crystal & symmetry & case & theory & remark & result \\
\hline
protolytic ligand substitution of ReCl$_5$(g) with HN(CH$_3$)$_2$(g) that produces Re(N(CH$_3$)$_2$)Cl$_4$(g) and releases HCl(g) & - & - & PW6B95-D3(BJ)//ωB97X-D3(BJ) & the same calculation in ωB97M-V missed its lab check on transition metals' reaction enthalpies; strong spin-orbit coupling is left out & enthalpy change from reactants to products at 298 K -56.6 kJ mol⁻¹ \\
OH-terminated α-cristobalite SiO$_2$(101) with 4.9 OH nm⁻² as single silanols & - & reaction OH* + phenol → OPh* + H2O (surface group's replacement), cell area 1.63 nm² & transition-state theory on RPBE//r²SCAN+rVV10 & not checked against measurements & log10 of the rate constant (s⁻¹) for reaction from the adsorbed state at 300 °C -3.5 \\
Si dangling bond back-bonded to three O atoms near the Si(001)/SiO$_2$ interface, model 4 & - & 3.3 Å into the amorphous SiO2 from interface 1, total charge 0, reaction: Si• + H2O → Si-OH + H & r²SCAN+rVV10 & one path at one site in one model; the bonds that change differ from those named; only one step of a longer route, starting from an intermediate; not checked against measurements & final-state energy on the reaction path, measured from the unreacted neutral dangling bond and isolated H$_2$O -0.86 eV \\
reaction SiH$_3$Cl* → SiH$_2$Cl* + H* on Ru/Si-terminated CsCl-type RuSi(110) precovered with 14.4 Si per nm² & - & supercell area of 0.97 nm² & RPBE//rev-vdW-DF2 & not checked against measurements; the surface itself rearranges & ΔE$_{rxn}$ (species adsorbed separately) -0.37 eV \\
Zn-Sn co-doped h-BN-like AlN (12.5% Zn, 12.5% Sn of cation sites), constrained to be planar & - & zero external stress, random alloy modelled by one Al$_{36}$Zn$_6$Sn$_6$N$_{48}$ SQS & LDA & not checked against measurements & cell parameter a 3.329 angstrom; unit-cell dimension along the c axis 4.317 angstrom \\
Si & - & substitutional sulfur next to substitutional indium, energetically preferred configuration in each charge state & HSE & - & defect relaxation volume for q = 0 9.8 Å³; formation energy sensitivity to equibiaxial tensile strain in the (001) plane for the defect with charge 0, ∂E$_{form}$/∂ε -76 meV/%; dE_f/dε for uniaxial stress ∥ [110] (ε > 0 in tension, q = 0, min. over orientations) -52 meV/%; highest slope of formation energy vs. tensile strain among defect orientations, uniaxial stress along [110], charge 0 -18 meV/% \\
pristine GaAs(001) c(4×4)β & - & neutral O atom on As's site, 1.28 nm² supercell & RPBE//r²SCAN+rVV10 & r2SCAN+rVV10 missed its lab check; includes a rearrangement of the surface; the dopant has lost some of that site's bonds & segregation energy from the eighth atomic layer to the top atomic layer (negative if favourable) 0.27 eV; segregation energy from the eighth atomic layer to the second atomic layer (a fourfold site next to two anions) (negative if favourable) -0.47 eV; segregation energy from the eighth atomic layer to the second atomic layer (a threefold site next to one anion) (negative if favourable) -0.96 eV; energy change on moving the substituent from the eighth atomic layer to the sixth (negative if favourable) -0.08 eV \\
bare AlN(10-10) & - & Si atom (bonded to 3 H and N) of intact adsorbed SiH3(NiPr2), coverage 1.08 per nm² & PBEsol ΔSCF on r²SCAN+rVV10 geometries & its lab check passed, but had no case like this; at best metastable, as a reacted form is lower & Si 2p3/2 core-level binding energy (CLBE, from the surface's pre-adsorption vacuum level, aligned to one measured peak) 106.76 eV \\
hydroxylated α-Al$_2$O$_3$(0001) surface with 15.3 bridging OH groups per nm² & - & band of the rock of CH3 bonded to Al (the higher in wavenumber of 2 such; 2 modes per cell) at the reacting site after the step O-SiMe3* + AlMe3 → O-AlMe2* + SiMe4 (earlier: SiMe3(NMe2) binds at O-H and loses NMe2 as HNMe2), 1.4 nm² surface cell & GGA-PBEsol & such values missed their lab check in r2SCAN+rVV10; the product may have lower forms & harmonic freq. (intensity-weighted avg.) 714 cm-1 \\
hexagonal La$_2$O$_3$ & P-3m1 & germanium substituting for lanthanum next to fluorine substituting for oxygen, charge +1, spin 1/2, on the O site with 6 La at a mean 2.73 Å, about Cs symmetry, nucleus: Ge with 4 O at 1.88 to 1.93 Å, part of the defect and with the most spin & DD-PBE0 on HSE06 geometries & this charge is never the stable one; the isotropic part lacks core polarization & a$_{iso}$(⁷³Ge) -689 MHz; uniaxial part (A∥ − A$_{iso}$)/2 of the Ge-73 hyperfine tensor -12.3 MHz \\
zinc-blende BN & - & zinc interstitial, electrically neutral, 1x10^20 defects/cc & r²SCAN + T-matrix and Boltzmann transport & this method missed its lab check & k$_L$ (T = 200 K) 316 W/mK; k$_L$ (T = 400 K) 200 W/mK; k$_L$ (T = 600 K) 181 W/mK \\
cubic GaAs & F-43m & interstitial Cu at the As core of the perfect 60° dislocation, Burgers vector 1/2⟨110⟩, line along ⟨110⟩, glide plane (111), core structure: glide set, with a 5/7 ring and a single period, one defect per 16.0 Å of line & r²SCAN & this method missed its lab check in Si; includes the potential of a charged line, which depends on the cell & dislocation binding energy of the defect with charge +1, positive if attractive 1.33 eV \\
the reaction Ti(N(CH3)2)2Cl* → Ti(N(CH3)2)2* + Cl* on Si/Ti-terminated Ti5Si3(0001) & - & - & harmonic transition-state theory on rev-vdW-DF2 & this method missed its lab check on barriers; the program warned about an electronic state & log10 k$_{fwd}$ (s⁻¹) at 200 °C 8.2; log10 k$_{fwd}$ (s⁻¹) at 300 °C 9.0; log10 k$_{fwd}$ (s⁻¹) at 400 °C 9.6; log10 k$_b$ (s⁻¹ per site, unit coverages) at 300 °C 4.8 \\
InSb (F-43m) with Cd replacing 3.12% of the In atoms (4.5×10²⁰ cm⁻³) & - & regular array of uncharged dopant atoms, r2SCAN+rVV10-optimized cell of the undoped host, spin-orbit effects omitted & TASK on r²SCAN geometries & the same calculation in HSE06 missed its lab check & calculated change in E$_g$ on adding as many holes to the undoped host in jellium 0.003 eV; blue shift of the absorption edge of the undoped host at the same hole concentration in jellium 0.410 eV; optical effective mass of the undoped host with the same number of holes in a jellium background 0.364 m_e; unscreened plasma energy of the undoped host at the same hole concentration with a jellium background 1.31 eV \\
O at the Σ5 (210)[001] symmetric tilt grain boundary of Al (fcc) & - & interstitial solute, areal density 5.61 nm⁻² & LAK + Landauer transport & the same calculation in r2SCAN missed its lab check on pure metals' clean boundaries; the solute changed the boundary's structure; may not be converged & impurity-induced excess boundary resistance (resistance × area) 0.321 fΩ m²; ASR (area-specific resistance) 0.770 fΩ m²; average electron reflection coefficient 51.6 %; Landauer conductance divided by cross-sectional area 0.6704 ×10¹⁵ S/m² \\
Mg-doped polar orthorhombic HfO$_2$ (Pca2₁) with Mg on 6.25% of cation sites and charge-compensating vacancies on 3.12% of O sites & - & (111) thin film, in-plane biaxial strain +2%, one Hf$_{30}$Mg$_2$O$_{62}$ quasirandom supercell, homogeneous ferroelectric switching along the Pbcm path in which O²⁻ penetrates the cation planes & r²SCAN & not checked against measurements & polarization reversal barrier 192.4 meV per formula unit; energy of the switched state relative to the initial state, with the dopant sites unchanged 24.6 meV per formula unit; P$_s$ = ΔP/2 along the c axis 73.0 μC/cm2 \\